Calculated properties

Formula, Symmetry, System, observed, Functional, Remark, Result
MgAl2O4, "Fd-3m, #227", "spinel lattice, [11-2] shear in the (111) plane, with all other stresses relaxed", -, r²SCAN, -, shear-induced dilatation at 21% shear strain -1.7 %; shear-induced dilatation at 24.5% shear strain -2.4 %; shear-induced dilatation at 28% shear strain -2.9 %; shear-induced dilatation at 31.5% shear strain -3.3 %
"Si(110), with one H on each top Si atom, then modified (added HF: 1.6 per nm²)", -, "recoil ejection of H from the surface, kick along the outward normal to the H atom, which has 1 H-Si bond to the surface and lies 0.71 Å below the highest atom, 1.25 nm² cell at 0 K", -, RPBE on r2SCAN geometries, the same calculation in r2SCAN missed its lab check on differences between elements' cohesive energies, energy to remove a neutral H atom to infinity without relaxation 3.68 eV
ordered Hf0.5Zr0.5O2, "Pc, #7", "substitutional lanthanum impurity at the hafnium site adjacent to an interstitial hydrogen atom, polar orthorhombic phase, Hf and Zr in alternate (001) planes, charge +1, spin 1/2, about C1 symmetry, nucleus: Zr with 7 O at 2.01 to 2.35 Å, 2.11 Å from the atom with the most spin", -, DD-PBE0 on HSE06 geometries, "a lower, rearranged state exists", e²qQ/h (⁹¹Zr) -16.2 MHz; spin-up minus spin-down electron count in the atom's Voronoi cell -0.011 electrons
zincblende BP, "F-43m, #216", "substitutional chromium impurity at the boron site, q = -1", -, PBEsol, "from a small supercell, whose images affect the defect strongly", diagonal element of the isotropic on-site force-constant matrix of Cr 25.5 eV/Å²
"Zn-substituted cubic BN (F-43m) ([Zn] = 5.3×10²¹ cm⁻³, 6.25% of B sites)", -, "periodic neutral impurities, r2SCAN lattice of the undoped host, spin-orbit coupling neglected", -, r²SCAN, not checked against measurements; its carriers are neither clearly free nor bound; the valence band edge is ill-defined, energy of the lowest VBM-derived level in the doped crystal relative to the undoped VBM -0.973 eV; share of the valence-band-edge spectral weight in the lowest split level 30 %; change in energy with doping of the next-to-lowest level arising from valence band edge splitting 0.512 eV; spectral weight of the second-lowest sublevel of the split valence band edge 61 %
wurtzite Al0.67Sc0.33N(0001) film sandwiched between two Pt(111) electrodes under short-circuit boundary conditions, -, "8 cation planes thick, ordered alloy with zigzag chains of the rarer cation, fcc Pt strained to fit the film, abrupt single-domain model, polarized from bottom to top, with one added H atom in the layer of cation plane 3 from the bottom, one per 55 Å², neutral cell", -, LDA on r2SCAN+rVV10 geometries, not checked against measurements, "formation energy of the inserted hydrogen atom relative to H2 at 0 K, uncorrected 0.23 eV"
CHCC(ads) → CCC(ads) + H(ads) on Si-terminated Mo5Si3(110), -, -, -, rev-vdW-DF2, -, "dTS(C-H), breaking bond 1.58 Å; ν‡ (magnitude of the imaginary frequency, fixed slab) 969 1/cm; Q_ads^TS (Bader, net) -2.11 e; ΔE_ZPE‡ for the forward reaction -0.13 eV"
a single Al adatom on α-cristobalite SiO2(101) with 2.4 OSiMe3 and 2.4 OH per nm², -, unreacted with the surface, -, rev-vdW-DF2, the same calculation in r2SCAN+rVV10 missed its lab check; may include a change of the surface itself; an atom lies within the surface, Eb = E_slab + E_atom − E_slab+atom 0.78 eV
clean (110) surface of molybdenum, -, "band of the C-C stretch of CH bonded to two C and Mo (mixed with the bend of CH bonded to two C and two Mo; the 3rd highest in wavenumber of 3 such; one mode per cell) at the reacting site after the step C5H5* → C5H4* + H* (earlier: Cp is adsorbed alone), simulation cell of 1.1 nm²", -, rev-vdW-DF2, not checked against measurements; the product may have lower forms, absolute IR intensity A per cell (E-field perpendicular to the surface) 3.6 km/mol
amorphous Ga2O3, -, "Ga atom (bonded to 5 O; to 4 O without the defect; 3.90 Å from the defect) at interstitial H (charge -1; as H on metal; nearest metals Ga at 1.6 Å, Ga at 1.8 Å, Ga at 3.3 Å, Ga at 3.3 Å and Ga at 3.4 Å)", -, HSE06 on r2SCAN geometries, such values missed their lab check; a learned potential made the glass; usually not the lowest form at this charge, ⁷¹Ga C_Q 23.2 MHz
GaN, -, "substitutional iron impurity at the gallium site adjacent to a nitrogen vacancy defect, total spin moment of 5 μB in the +3 charge state and 4 μB in the +2 charge state, with a metastable structure in the +3 charge state", -, r²SCAN, one charge would lose its carrier to a band; this method missed its lab check, (3+/2+) level relative to the valence band maximum -0.62 eV; (3+/2+) level's depth below the conduction band minimum 2.98 eV
Ge dangling bond (backed by two Si and one Ge) with N in place of the Ge near the interface of SiO2 on relaxed Si0.25Ge0.75(001), -, "in the Si0.25Ge0.75, 1.4 Å away from interface 1", -, HISS, one site in one model; one charge is only metastable; the same calculation in HSE06 missed its lab check, "Et − Ev (+2/+1), Si0.25Ge0.75 -0.35 eV; Et − Ev (+2/0), Si0.25Ge0.75 -0.87 eV; Et − Ev (+1/0), Si0.25Ge0.75 -1.39 eV; Et − Ev (0/-1), Si0.25Ge0.75 1.21 eV; Et − Ev (0/-2), Si0.25Ge0.75 1.23 eV; Et − Ev (-1/-2), Si0.25Ge0.75 1.25 eV"
Ni, Fm-3m, "(701) surface, unreconstructed, vicinal to (100)", Ni (Fm-3m): work function = 5.2 eV (typical value), RPBE on rescaled PBEsol geometries, not checked against measurements, vacuum work function 4.56 eV
bare Co(0001), -, "surface Co atom (bonded to 9 Co, and to 2 C and Co of the adsorbate; 0.2 Å above the adsorbate-free surface's top heavy atom; one of 2 alike) beside intact adsorbed CoCp2, coverage 1.19 per nm²", -, PBEsol ΔSCF on r2SCAN+rVV10 geometries, "its lab check passed, but had no case like this; partly dissociated, with a bond stretched by over 18%; at best metastable, as a reacted form is lower; about the mean of a spin-split line", binding energy offset of the cobalt 2p3/2 photoemission peak from the substrate's own peak -0.15 eV
amorphous Ga-Zn oxide (Ga:Zn = 1:2), -, "O atom (bonded to 1 Ga and 3 Zn; to 2 Ga and 1 Zn without the defect; 2.58 Å from the defect) at interstitial H (charge -1; as H on metal; nearest metals Ga at 1.6 Å, Ga at 2.4 Å, Zn at 3.0 Å, Zn at 3.2 Å and Zn at 3.3 Å)", -, r²SCAN, such values missed their lab check; a learned potential made the glass; usually not the lowest form at this charge; includes a lasting rearrangement of the glass, ¹⁷O quadrupole coupling constant (C_Q) 3.24 MHz; electric-field-gradient (EFG) asymmetry η 0.76
TiSi2O6 (amorphous), -, "one NO molecule, site of lowest insertion energy in one supercell, nearest atom of the unperturbed glass 2.93 Å from its center, tightest contact N–Ti 2.46 Å, thermal motion neglected", -, r2SCAN+rVV10, a learned potential made the glass; the search can miss sites where the gas takes an electron or reacts, harmonic wavenumber ν̃ of the highest-frequency guest mode in a rigid glass matrix 2000 1/cm; rigid-host harmonic frequency ω of guest mode 2 (in descending order of frequency) 210 1/cm; harmonic wavenumber ν̃ of the 3rd highest guest mode in a rigid glass matrix 130 1/cm; 4th largest harmonic wavenumber of the guest species with the host immobilized 130 1/cm; 5th largest harmonic wavenumber of the guest species with the host immobilized 70 1/cm; 6th largest harmonic wavenumber of the guest species with the host immobilized 60 1/cm